| Compound | Space group | Case | Theory | Calculated band gap [eV] |
|---|---|---|---|---|
| monoclinic Ca2MgCo2 | C2/m, #12 | - | HSE06 | 0.00 |
| orthorhombic La4RuIr | Cmmm, #65 | (100)-oriented surface, 14.1 Å thick layer | PBEsol | 0.00 |
| rhombohedral BaSrZnAl | R3m, #160 | (11-20)-oriented surface, 8.9 Å thick layer | HSE12 | 0.00 |
| Cs2MnBr6 | - | (111) film, thickness t ≈ 12 Å (ordered-cell indices), Rb substitution at the outermost Cs sites | HSE06 | 1.38 |
| rhombohedral WSTe | R3m, #160 | sheet, 2 monolayers | evGW0@r²SCAN | 1.18 |
| orthorhombic Ti2AgAl3 | Cmmm, #65 | (010)-oriented surface, 12.4 Å thick layer | v2-sregTM | 0.00 |
| InGa2Se3 | C2/m | - | rev-vdW-DF2 | 0.84 |
| monoclinic Ru2RhCo2Al5 | Pm, #6 | - | HSE06 | 0.00 |
| orthorhombic Ag2SnS2Te | Cmc2_1, #36 | - | HSE06 | 1.03 |
| tetragonal Ti2Pd2GaBi | I-42d, #122 | - | HSE03 | 0.56 |
| orthorhombic HfPtGe | Pnma, #62 | - | HSE06 | 0.00 |
| orthorhombic Nb2Co3Ir3 | Fmmm, #69 | - | HSE06 | 0.00 |
| monoclinic Cd2MgZn3O6 | Cm, #8 | - | CAM-B3LYP | 5.38 |
| orthorhombic Rh6NiAl5 | Cmmm, #65 | (010)-oriented surface, 6.3 Å thick layer | HISS | 0.00 |
| tetragonal SrZnIn2Sn | I4mm, #107 | (100)-oriented surface, 4.7 Å thick layer | HSE06 | 0.00 |
| trigonal CsYSnCl6 | P312, #149 | (11-20)-oriented surface, 3.6 Å thick layer | HSE06 | 4.01 |
| tetragonal LaRuGe | P4/nmm, #129 | - | OFR2 | 0.00 |
| Y3PtPd2In3 | P-62m | (10-10) surface, 19.7 Å film | PBEsol | 0.00 |
| USi2 | I41/amd | - | HSE06 | 0.00 |
| monoclinic ScGeTe3 | P2_1/m, #11 | sheet, thickness 1 layer | HSE06 | 0.00 |
| tetragonal HfZrSn2S8 | I-4m2, #119 | (100)-oriented surface, 4.2 Å thick layer | HSE06 | 2.38 |
| tetragonal WRuNi2 | I-4m2, #119 | - | HSE06 | 0.00 |
| hexagonal MoRu7 | P-6m2, #187 | (11-20)-oriented surface, 6.8 Å thick layer | r²SCAN+SOC | 0.00 |
| tetragonal Ni4S | P-42_1c, #114 | (001)-oriented surface, 7.5 Å thick layer | PBEsol+DMFT | 0.00 |
| cubic Cs2RbAsF6 | Fm-3m, #225 | (110)-oriented surface, 10.0 Å thick layer | optB88-vdW | 3.34 |
| tetragonal IrCoGa2 | P4/mmm, #123 | - | HISS | 0.00 |
| rhombohedral BaNi2Ge | R-3m, #166 | - | PBEsol | 0.00 |
| orthorhombic Cu2AlTeSe2 | Cmc2_1, #36 | (100)-oriented surface, 11.8 Å thick layer | HISS | 0.00 |
| monoclinic Ni3Si4 | C2/m, #12 | (010)-oriented surface, 5.4 Å thick layer | MS1 | 0.00 |
| tetragonal Sc5IrNi4 | P4/mmm, #123 | (101)-oriented surface, 9.2 Å thick layer | HSEsol+SOC | 0.00 |
| tetragonal BaIn4Ge2 | P4_2/mnm, #136 | (001)-oriented surface, 6.7 Å thick layer | HSE06 | 0.00 |
| BaSr2Fe3O9 | P-3m1 | - | r²SCAN+rVV10 | 0.00 |